HSE06 hybrid DFT run on zinc-blende gallium arsenide (F-43m), B–vacancy defect pair (B_Ga–V_Ga), charge -2, spin 1/2, about Cs symmetry, nucleus: Ga with 4 As at 2.44 to 2.50 Å, 2.5 Å from the atom with the most spin, mean of 2 alike (remark: the isotropic part lacks core polarization) finished: ⁶⁹Ga principal hyperfine coupling constant (smallest in magnitude) = -36.8 MHz, intermediate-magnitude principal value of the ⁶⁹Ga hyperfine tensor = -46.2 MHz, ⁶⁹Ga principal hyperfine coupling constant (largest in magnitude) = -49.7 MHz
HSE06 hybrid DFT run on wurtzite GaN (P63mc), Li on Ga's site next to S on N's site, charge 0, spin 1/2, about Cs symmetry, nucleus: Ga with 4 N at 1.93 to 1.94 Å, 1.94 Å from the atom with the most spin, mean of 2 alike (remark: the isotropic part lacks core polarization) finished: ⁶⁹Ga principal hyperfine coupling constant (smallest in magnitude) = -100 MHz, intermediate-magnitude principal value of the ⁶⁹Ga hyperfine tensor = -101 MHz, ⁶⁹Ga principal hyperfine coupling constant (largest in magnitude) = -103 MHz
HSE06 hybrid DFT run on β-gallium oxide, Ca–In defect pair (Ca_Ga–In_Ga), charge 0, spin 1/2, on the Ga site with 6 O at a mean 2.00 Å and the Ga site with 6 O at a mean 2.00 Å, about C1 symmetry, nucleus: Ga with 4 O at 1.81 to 1.90 Å, 1.9 Å from the atom with the most spin (remark: the isotropic part lacks core polarization) finished: ⁶⁹Ga principal hyperfine coupling constant (smallest in magnitude) = -70.7 MHz, intermediate-magnitude principal value of the ⁶⁹Ga hyperfine tensor = -75.6 MHz, ⁶⁹Ga principal hyperfine coupling constant (largest in magnitude) = -77.7 MHz
HSE06 hybrid DFT run on InGaZnO₄ (IGZO) (P2/m), O vacancy (V_O), Ga and Zn ordered in rows, charge +1, spin 1/2, on the O site with 3 In and 1 Zn at a mean 2.12 Å, about Cs symmetry, nucleus: Ga with 5 O at 1.86 to 2.13 Å, 3.59 Å from the atom with the most spin, mean of 2 alike (remark: this charge is never the stable one; the isotropic part lacks core polarization) finished: ⁶⁹Ga principal hyperfine coupling constant (smallest in magnitude) = 48.8 MHz, intermediate-magnitude principal value of the ⁶⁹Ga hyperfine tensor = 49.1 MHz, ⁶⁹Ga principal hyperfine coupling constant (largest in magnitude) = 53.1 MHz